DFT results

Compound  Space group  System  Functional  Remark  Result
SnF4(001)  -  ligand transfer F* + TiCl4 → Cl* + TiFCl3, which hands Cl to a top Sn atom (originally bonded to 6 F; already with 1 Cl in place of as many F), 1.65 nm² surface cell  transition-state theory on RPBE//r²SCAN+rVV10  r2SCAN+rVV10 missed its lab check on barriers; a lower path may exist; the saddle may be that of another motion  log10 of the rate of crossing the barrier in s⁻¹ (from the gas at 1 Torr, per free site, 150 °C) -12.8; log10 of the rate of crossing the barrier in s⁻¹ (from the gas at 1 Torr, per free site, 250 °C) -10.5; log10 of the rate of crossing the barrier in s⁻¹ (from the gas at 1 Torr, per free site, 350 °C) -8.8
non-crystalline Al2SiO5  -  reaction Al-O + H2 → Al-H + H-O of one molecule with one Al-O bond, scission of a representative 1.76 Å bond, with 4 O around the attacked aluminum and 3 Al around the leaving oxygen, whose other bonds lie 114° and 128° from it  transition-state theory on r²SCAN+rVV10  not checked against measurements; a learned potential made the glass; the search is unsure in glasses with a metal; rough, as the saddle's unstable mode wasn't resolved; the attacked bond doesn't fully break; a higher saddle may lie on the way; no tunnelling or back reaction  log10 of the rate constant in s⁻¹ (once the molecule is beside the bond, 400 °C) -7.5; log10 of the rate per bond in s⁻¹ (in equilibrium with the gas at 1 bar, 400 °C) -13.3; log10 of the rate constant in s⁻¹ (once the molecule is beside the bond, 900 °C) 0.5; log10 of the rate per bond in s⁻¹ (in equilibrium with the gas at 1 bar, 900 °C) -5.0
a single Sb adatom on Os(0001)  -  -  RPBE  the same calculation in r2SCAN+rVV10 missed its lab check on barriers  hopping diffusion barrier in the easiest direction 0.197 eV
cobalt aluminide  #221  under [221] uniaxial tensile stress  r²SCAN  not checked against measurements; run without spin, though a magnetic state lies lower at the highest stress; approximate; only a few wavevectors were tested  true stress at the first instability (an elastic one) 32.8 GPa; engineering tensile strain at the first instability 17.0 %
diamond cubic silicon  -  defect pair of a Cr interstitial and substitutional Sn, charge +1, spin 5/2, about C2v symmetry, nucleus: Cr with 9 Si at 2.48 to 2.78 Å and 1 Sn at 2.84 Å, part of the defect and with the most spin  PBEsol on HSE06 geometries  transition-metal guests' couplings missed their lab check; the orbital term is left out, and may be large  isotropic ⁵³Cr hyperfine coupling a 13.4 MHz; axial ⁵³Cr hyperfine coupling b (A∥ = a + 2b) 0.12 MHz
alpha-quartz silicon dioxide  #154  defect pair of a Zr dopant on a Si site and an Al dopant on a Si site, charge 0, spin 1/2, about C1 symmetry, nucleus: Si with 4 O at 1.60 to 1.62 Å, 4.78 Å from the atom with the most spin  HSE06  HSE06, which gave the structure, may spread the hole too far  net spin on the atom (in its Voronoi cell) 0.000 electrons
pristine W(110)  -  ordered monolayer of the carboxylic acid C12H22O2 (R-COOH → RCOO* + ½ H2, R = undec-10-enyl), 4.04 × 10¹⁴ molecules/cm², 2 per cell  rev-vdW-DF2  not checked against measurements; a carboxylate has bent over, and binds through its carbon too  reaction energy per molecule (from the uncoated surface and the gas, negative if favourable) -3.00 eV; reaction energy per area (from the uncoated surface and the gas, negative if favourable) -12.1 eV/nm²
Be atom dissolved interstitially in amorphous Ti37Al27C36  -  starting positions at the largest voids, after relaxation, mean over sites  RPBE on r²SCAN geometries  the same calculation in r2SCAN missed its lab check; a learned potential made the glass; the glass settled further at some sites; some hops end in hardly any well; single hops understate the barrier to diffusion  barrier of the easiest single hop 0.89 eV; solution energy at the easiest hop's saddle (against bulk Be) 0.95 eV